{"compound": "Co2Ni3P3Y", "space_group": "Cmcm", "method": "r2SCAN", "volume per atom [Å3/atom]": 12.7}
{"compound": "inverse Heusler Fe2GeRh", "method": "PBE", "ρ_calc [g/cc]": 9.26, "energy relative to the most stable decomposition products [meV per atom]": 70, "E_coh per atom [eV per atom]": 5.02, "electronic DOS g(EF) [per eV per atom]": 0.41}